Computed values

Task: estimate the PBE result for the (11-20) surface of CdHgZnS3 (P3m1) (6.0 Å film).
Answer: electron affinity χ 4.20 eV

Task: estimate the PBEsol+SOC result for an oxygen-for-carbon substitution (next to 6 Ta) in Ta3Hf2C5 (I4/mmm, tetragonal) (doped with 20% oxygen).
Answer: mean density of states in a window of roughly ±0.4 eV centred on EF 0.413 states/eV per atom

Task: estimate the r²SCAN+rVV10 result for a carbon-for-nitrogen substitution (site 5 of 5) in ordered Sc0.2In0.6Al0.2N (R3m, rhombohedral) (substitution level 1/15).
Answer: total spin moment per cell 1 Bohr magnetons and maximum site-projected spin moment 0.370 Bohr magnetons

Q: What does PBEsol give for FeB-type MnB (Pnma, orthorhombic)?
A: The mean density of states in a window of roughly ±0.4 eV centred on EF is 0.588 states/eV per atom, the near-EF spin polarization is 21.86 % and the maximum site-projected spin moment is 1.692 Bohr magnetons.